Calculated properties

Calculations on Y2Pt2Ga (space group Immm) with r2SCAN meta-GGA yield a Pt-site Vzz of 34.3 ×10²¹ V/m² and an asymmetry parameter of the electric field gradient at Pt of 0.39.
With r2SCAN meta-GGA, we obtain for RhV3O9 (space group C2/c) an effective mass of the electron polaron of 1.7 mₑ.
Calculations on BaLaCu2O5 (space group P4/mmm) with r2SCAN meta-GGA yield a Neel temperature of 166 K, a magnetic ordering temperature in the mean-field approximation of 398 K, a Weiss constant θ of -177 K, an energy span of the magnon dispersion of 380 meV and a maximum spin-wave velocity of 35 km s⁻¹.
With HSE06 with spin–orbit coupling, we obtain for the interface of gallium arsenide with In0.4375Al0.4375Ga0.125P, coherently strained to (001)-oriented GaAs a barrier height for electrons going from GaAs to In0.4375Al0.4375Ga0.125P of 0.221 eV.
With r2SCAN with HSE06 band edges, we obtain for a W dopant on a Nb site in B-Nb2O5 (space group C2/c) (at the chemical potential limit most favorable to the defect) (remark: further charges may be stable) a defect formation energy at the valence band maximum (q = +1) of -3.07 eV.
With r2SCAN with spin–orbit coupling, we obtain for C16H8Cl2Cu2N4O2 (space group P-1) (remark: The undoped crystal's own electrons and holes change the coefficient by 10 μV/K or more up to 10¹⁹ per cm³ at 300 K, up to 10²⁰ at 600 K and up to 10²¹ at 900 K, and the second set's often at heavier doping and lower temperature too. Those values hang on the gap, and on giving electrons and holes the same relaxation time. r2SCAN usually makes a gap too narrow. HSE06 gives these bands a gap of 0.80 eV; The holes are so heavy that they may hop rather than move in bands, which the calculation assumes) a S (undoped, third-best conducting axis, 300 K) of 26 μV K⁻¹, a S (undoped, third-best conducting axis, 600 K) of 32 μV K⁻¹ and a S (undoped, third-best conducting axis, 900 K) of 39 μV K⁻¹.
Calculations on NiAu4 (space group C2/m) with r2SCAN meta-GGA yield an E_hull of 61 meV atom⁻¹, a cohesive energy of 3.61 eV atom⁻¹, a total density of states (TDOS) at EF of 0.39 per eV per atom, a bare Sommerfeld coefficient of 4.65 mJ/(mol K²) and a calculated density of 17.28 g/cm3.
Calculations on NbMn2B4 (space group Immm) with r2SCAN with spin–orbit coupling yield an orbital moment μL of Nb for spins parallel to the a axis of -0.011 μB, an orbital moment μL of Mn for spins parallel to the a axis of 0.022 μB, a μ_orb of Nb (spins ∥ b) of -0.010 μB and a μ_orb of Mn (spins ∥ b) of 0.026 μB.
With r2SCAN meta-GGA, we obtain for KLiSi2O5 (space group P21) a refractive index with the optical electric field at polar angle 54° from the z-axis and azimuthal angle 0° from the x-axis of 1.542, a refractive index with the optical electric field at polar angle 36° from the z-axis and azimuthal angle 180° from the x-axis of 1.552 and an index of refraction for b-polarized light of 1.555. Experimentally, KLiSi2O5 (phase not stated) has a refractive index of 1.536 (at 589 nm, least principal value).
With r2SCAN meta-GGA, we obtain for Zr2VAu (space group P4/mmm) an Au-site Vzz of -25.2 ×10²¹ V/m², an asymmetry parameter of the electric field gradient at Au of 0.00, an Au quadrupolar coupling constant CQ (absolute value) of 333 MHz and a highest ν_NQR(Au) of 166 MHz.
With r2SCAN with spin–orbit coupling, we obtain for FePd5 (space group P-62m) an orbital moment per Fe atom (M ∥ c) of 0.065 μB and an orbital moment μL of Fe for spins parallel to the a axis of 0.062 μB.
Calculations on the 197Au Mössbauer parameters of BaAgAuSn2 (space group I-4m2) with r2SCAN meta-GGA yield an electric quadrupole splitting at the gold nucleus of -0.24 mm/s, an Au-site Vzz of -2.29 ×10²¹ V/m² and an asymmetry parameter of the electric field gradient at Au of 0.00.